Simulation summary

| crystal | symmetry | case | experimental value | functional | remark | static k value |
|---|---|---|---|---|---|---|
| TeSeO6 | R-3 | +2.4% uniaxial strain along [0001], other dimensions held | - | DFT-PBEsol | doubtful | 21 |
| AlTaO4 | F-43m | - | - | r²SCAN+D3(BJ)-ATM | - | 3 |
| ZnBa<sub>2</sub>H<sub>6</sub> | No. 164 | +2.4% biaxial strain in the (0001) plane | - | r²SCAN+D4 | - | 17 |
| Al<sub>3</sub>In<sub>2</sub>N<sub>5</sub> | No. 160 | +2% biaxial strain in the (0001) plane | - | DFT-r2SCAN | - | 10 |
| Al<sub>3</sub>BP<sub>3</sub>As | No. 25 | +1.5% biaxial strain in the (001) plane, other dimensions held | - | DFT-PBEsol | doubtful | 12 |
| Ag<sub>3</sub>K<sub>3</sub>AsP | No. 160 | - | - | r²SCAN+D4 | - | 12 |
| Tl<sub>2</sub>PdF<sub>6</sub> | No. 225 | - | - | DFT-r2SCAN | doubtful: two programs disagree under PBEsol | 13 |
| LaHfNbO6 | P-31c | -1% biaxial strain in the (0001) plane | - | DFT-r2SCAN | - | 28 |
| AlSc<sub>2</sub>YO<sub>6</sub> | No. 146 | - | - | DFT-PBEsol | - | 16 |
| indium phosphide (InP) | No. 136 | - | InP (cubic, F-43m): static permittivity = 12.4 | DFT-r2SCAN | doubtful | 12 |
| LaCO | C2/m | - | - | DFT-r2SCAN | - | 14 |
| BeRbAs | No. 187 | - | - | DFT-PBEsol | doubtful | 10 |
| GaTl<sub>2</sub>AgF<sub>6</sub> | No. 164 | - | - | DFT-PBEsol | - | 18 |
| TiGeO<sub>4</sub> | No. 88 | - | - | DFT-PBEsol | - | 31 |
| Li<sub>2</sub>K<sub>2</sub>SeTe | No. 99 | +1.2% uniaxial strain along [110] | - | DFT-r2SCAN | - | 8 |
| RbCsAs<sub>2</sub>F<sub>8</sub> | No. 5 | - | - | DFT-r2SCAN | - | 6 |
| PdBaO<sub>3</sub> | No. 186 | -1.2% uniaxial strain along [11-20] | - | DFT-PBEsol | - | 15 |
| Mg<sub>2</sub>SrH<sub>6</sub> | No. 123 | at 8 GPa | - | DFT-r2SCAN | - | 12 |
| LiAlC | F-43m | - | - | DFT-PBEsol | - | 12 |
| Bi<sub>2</sub>Sr<sub>2</sub>Ba | No. 164 | on the lattice of BaSr2Sb2 | - | DFT-PBEsol | doubtful | 18 |
| Lu<sub>2</sub>Ba<sub>3</sub>O<sub>6</sub> | No. 139 | - | - | DFT-r2SCAN | - | 23 |
| barium orthogermanate (Ba<sub>2</sub>GeO<sub>4</sub>) | No. 40 | on the lattice of Sr2GeO4 | - | DFT-r2SCAN | - | 11 |
| Cs4AuLiAs2 | C2/m | - | - | DFT-r2SCAN | - | 13 |
| Ca<sub>2</sub>BaSeO<sub>6</sub> | No. 148 | -1% biaxial strain in the (0001) plane | - | DFT-r2SCAN | - | 13 |